compound & space group & system & method & remark & result \\
\hline
L12 AlFe$_{3}$ & - & neutral Fe vacancy defect (VFe), 32-atom simulation cell & PBEsol & doubtful & net spin moment of the cell 51.7 μB \\
cubic AlN & No. 216 & neutral N vacancy defect (VN), 54-atom simulation cell & PBE & - & net spin moment of the cell 0.999 μB; largest spin moment on one atom 0.014 μB \\
Ba1 O6 Sr1 Ti2 & No. 107 & As-on-O substitution (AsO) (5-fold site), doped with 16.7% arsenic & TPSS & - & net spin moment of the cell 0.929 μB; largest spin moment on one atom 0.346 μB \\
AgCuIn2Te4 & I-4 & Ge substituting for In (site 1 of 2), 1 in 8 & PBEsol & doubtful & net spin moment of the cell 0.451 μB; largest spin moment on one atom 0.062 μB \\
Hf1 O6 Pb2 Ti1 & No. 160 & Ag-on-Pb substitution (AgPb) (site 2 of 2), doped with 25% silver & PBEsol & - & net spin moment of the cell 0.997 μB; largest spin moment on one atom 0.323 μB \\
Hf1 Se4 Zr1 & No. 164 & neutral Hf vacancy defect (VHf), 24-atom simulation cell & PBE+D3(BJ) & doubtful & net spin moment of the cell 1.98 μB; largest spin moment on one atom 0.143 μB \\
Mn1 Sc2 Se4 & No. 227 & neutral Mn vacancy defect (VMn), 28-atom simulation cell & PBE & - & net spin moment of the cell 13 μB; largest spin moment on one atom 4.095 μB \\
Mo1 Se4 W1 & No. 187 & neutral W vacancy defect (VW), 24-atom simulation cell & r2SCAN+rVV10 & doubtful: the cell isn't fully relaxed & net spin moment of the cell 0.515 μB; largest spin moment on one atom 0.098 μB \\
Ga1 Mg1 O4 Sc1 & No. 74 & neutral Mg vacancy defect (VMg), 28-atom simulation cell & PBEsol & - & net spin moment of the cell 2 μB; largest spin moment on one atom 0.406 μB \\
Al3 As1 P1 Sb1 & No. 156 & Si-on-Al substitution (SiAl) (next to 3 As and 1 Sb), doped with 8.33% silicon & HSE06 & doubtful & net spin moment of the cell 0.500 μB; largest spin moment on one atom 0.008 μB \\
C1 Si1 & No. 156 & Mo-on-Si substitution (MoSi) (site 2 of 5), site fraction 1/20 & PBEsol & doubtful: the moment doesn't fit the electron count, so bands are partly filled on this k-mesh & net spin moment of the cell 0.875 μB; largest spin moment on one atom 0.611 μB \\
LaYO3 & P3m1 & neutral La vacancy, 30-atom cell & PBEsol & - & net spin moment of the cell 3 μB; largest spin moment on one atom 0.270 μB \\
beta-Y$_{2}$Si$_{2}$O$_{7}$ & - & Al-on-Si substitution (AlSi), doped with 16.7% aluminum & LDA & - & net spin moment of the cell 1 μB; largest spin moment on one atom 0.404 μB \\
Ba2PCl & R-3m & neutral P-on-Cl antisite, 28-atom cell & PBEsol+D3 & - & net spin moment of the cell 2 μB; largest spin moment on one atom 0.596 μB \\
Al1 Ga1 N2 & No. 156 & neutral Al vacancy defect (VAl), 36-atom simulation cell & PBEsol & - & net spin moment of the cell 3 μB; largest spin moment on one atom 0.445 μB \\
Al3 Ga1 In2 N6 & No. 8 & Hg-on-Al substitution (HgAl) (site 3 of 3), doped with 11.1% mercury & WC & doubtful: the moment doesn't fit the electron count, so bands are partly filled on this k-mesh & net spin moment of the cell 0.790 μB; largest spin moment on one atom 0.171 μB \\
Cu1 Li5 O2 S1 & No. 123 & As-on-S substitution (AsS), site fraction 1/4 & PBE & doubtful & net spin moment of the cell 0.333 μB; largest spin moment on one atom 0.103 μB \\
AlB6N7 & R3 & C substituting for N (site 2 of 3), 1 in 28 & rVV10 & - & net spin moment of the cell 1 μB; largest spin moment on one atom 0.243 μB \\
Hf1 O2 & No. 137 & Cu-on-Hf substitution (CuHf), site fraction 1/8 & PBE & - & net spin moment of the cell 3 μB; largest spin moment on one atom 0.960 μB \\
A-type Lu$_{2}$O$_{3}$ & - & Pb-on-Lu substitution (PbLu), (0001)-oriented, in-plane biaxial strain of -1.5%, 1 of 12 sites doped & PBEsol & doubtful: the moment doesn't fit the electron count, so bands are partly filled on this k-mesh & net spin moment of the cell 0.893 μB; largest spin moment on one atom 0.212 μB \\
spinel Sn$_{3}$N$_{4}$ & No. 227 & neutral N vacancy defect (VN), 28-atom simulation cell & HSE06 & doubtful & net spin moment of the cell 0.000 μB; largest spin moment on one atom 0.000 μB \\
MoSSe & P-6m2 & neutral Mo-on-S antisite, under +2% of biaxial strain in the (0001) plane, 24-atom cell & rev-vdW-DF2 & - & net spin moment of the cell 2 μB; largest spin moment on one atom 1.667 μB \\
rhombohedral BiFeO3 & R3c & neutral Bi vacancy, 30-atom cell & PBE+U & - & net spin moment of the cell 1.001 μB; largest spin moment on one atom 4.164 μB \\
La1 Na1 O6 Zr2 & No. 44 & neutral Na-on-La antisite defect (NaLa), 40-atom simulation cell & PBE & - & net spin moment of the cell 1.951 μB; largest spin moment on one atom 0.305 μB \\
WZ AlAs & - & Ge-on-Al substitution (GeAl), site fraction 1/18 & r2SCAN & doubtful & net spin moment of the cell 0.497 μB; largest spin moment on one atom 0.063 μB \\
WMoSe2Te2 & P3m1 & neutral Mo-on-Te antisite (next to 3 Mo), 24-atom cell & rev-vdW-DF2 & - & net spin moment of the cell 2.001 μB; largest spin moment on one atom 1.252 μB \\
chalcopyrite NaPN2 & I-42d & Ge substituting for P, 1 in 8 & PBEsol & - & net spin moment of the cell 0.927 μB; largest spin moment on one atom 0.057 μB \\
ferroelectric LiTaO$_{3}$ & No. 161 & Ru-on-Ta substitution (RuTa), site fraction 1/8 & r2SCAN+D3(BJ) & - & net spin moment of the cell 3 μB; largest spin moment on one atom 1.501 μB \\
Ge1 N8 Si5 & No. 6 & C-on-N substitution (CN) (site 8 of 8), doped with 6.25% carbon & PBE & - & net spin moment of the cell 1 μB; largest spin moment on one atom 0.702 μB \\
CuPt-ordered InAlP$_{2}$ & - & neutral P vacancy defect (VP) (next to 3 Al and 1 In), 28-atom simulation cell & PBEsol & - & net spin moment of the cell 0.997 μB; largest spin moment on one atom 0.042 μB \\
Ga3Al2As4Sb & Cm & Pb substituting for Ga (site 1 of 3), 1 in 9 & r2SCAN+rVV10 & doubtful & net spin moment of the cell 0.111 μB; largest spin moment on one atom 0.014 μB \\
Li3 O4 P1 & No. 218 & Pb-on-Li substitution (PbLi), site fraction 1/12 & PBE & - & net spin moment of the cell 1 μB; largest spin moment on one atom 0.255 μB \\